Calculated properties

At the r²SCAN level, CuMnO3 in Pnma shows a volume of 10.0 Å³/atom.
According to r2SCAN+U, the magnesium iron fluoride MgFe2F6 in #2 has a volume of 11.7 Å³/atom.
According to r²SCAN, RhPSe in #29 has a volume of 16.5 Å³/atom.
At the r²SCAN level, LiNiSi2 in Cmcm shows a volume of 12.8 Å³/atom.